compound, space group, functional, remark, ΔHf [eV per atom]
In4Al2P5As, P3m1, r²SCAN, -, -0.46
tetragonal Fe2CrTiTa4, No. 123, MACE-MPA-0 (machine-learned potential), -, -0.13
orthorhombic Bi2SnCd, No. 59, MACE-MPA-0 (machine-learned potential), -, 0.05
trigonal In2Ag3, No. 164, RPA@r²SCAN, doubtful: it includes the strain energy of another functional's geometry, 0.00